Simulation summary

We ran r2SCAN on r2SCAN+rVV10 geometries on a C atom (in C2H5; bonded to 2 H and C, and to Ge of the surface) of reacted ZnEt2 (split into C2H5ClZn (with Cl from the slab, on Cl) and C2H5 (on Ge)) on Si0.5Ge0.5(100)-(2×1), with one Cl on each dimer atom (coverage 0.82 per nm²) (remark: one random arrangement of the alloy; other products may be lower) and found that its Q_Bader of C (ground state) is -0.38 e, its q_Bader(C) with the core hole (hole charge included) is -1.18 e and its ΔN_Bader of the adsorbate (core-hole state minus ground state, overestimates charge transfer) is 0.49.
When an O atom (bonded to 3 In and 1 Zn at 2.03 to 2.24 Å) in In-Zn-O in the amorphous phase (In:Zn at. ratio 5:1) (melt-quench model no. 7, without defects) is calculated with HSE06 on r2SCAN geometries (remark: such values missed their lab check; a learned potential made the glass), the C_Q(¹⁷O) is 2.97 MHz.
We ran rev-vdW-DF2 + harmonic transition-state theory on O migration at Ti(0001) (toward the bulk) (O areal density 1.9 nm⁻², initial state: most stable surface site, final state: most stable subsurface site no deeper than 2.15 Å) (remark: this method missed its lab check; magnetic, but relaxed without spin) and found that its decadic logarithm of the 200 °C rate coefficient in s⁻¹ is -4.1, its decadic logarithm of the 300 °C rate coefficient in s⁻¹ is -1.1 and its decadic logarithm of the 400 °C rate coefficient in s⁻¹ is 1.0.
We ran rev-vdW-DF2 on Ir(cyclo-C(CH2CH2)CHCHCHCH)* → Ir* + cyclo-C(CH2CH2)CHCHCHCH* on Ir(100) (remark: this method puts whole depositions too far uphill; an adsorbate's ring lies on the surface, and has nearly left its metal) and found that its ΔE of reaction with adsorbates at infinite separation is -0.01 eV.
When IrO2 in P4_2/mnm (rutile-type lattice, shear plane (010), shear direction [001], with relaxation of all other stresses) is calculated with r2SCAN meta-GGA (remark: run without spin, though a magnetic state lies lower at the highest stress), the relative volume change at 42% shear strain is -1.0 %.
When a free-standing 0.89 nm thick (001) film of AlCu3 in Pmmn (a shorter than b, 8 atomic layers, Al/Cu-terminated on both faces, cut 0.77 Å above the next Cu layer) is calculated with PBEsol on rescaled r2SCAN geometries, the density of states at the Fermi level is 0.273 states/(eV atom).
We ran DD-r2SCAN on the W(Hf)–H(i) complex in m-HfO2 (total spin moment of 0 μB in the +3 charge state and 1 μB in the +2 charge state) (remark: the pair isn't bound at some charges) and found that its transition level ε(3+/2+) measured from the VBM is 2.94 eV and its transition level ε(3+/2+) measured down from the CBM is 3.64 eV.
When NH2 on Ge(110) terminated by one H atom per surface Ge atom (molecularly adsorbed at 0.74 per nm²) is calculated with r2SCAN+rVV10 (remark: at best metastable, as a reacted form is lower in r2SCAN+rVV10; a bond of the surface opens), the adsorbate charge state from Bader charge analysis (net charge, electron gain negative) is -0.50 e, the E_vac(after adsorption) − E_vac(before adsorption) is -0.04 eV and the modulus of the adsorbate's Hirshfeld-projected spin magnetic moment is 0.02 μ_B.